Calculated properties

Hf₂ZrGa₃Al₆ (Fmmm, no. 69), under 2 GPa by PBEsol => average volume per atom 17 Å^3/atom
MgZnO2 (P3m1), -1% biaxial strain in the (0001) plane by r2SCAN => average volume per atom 12 Å^3/atom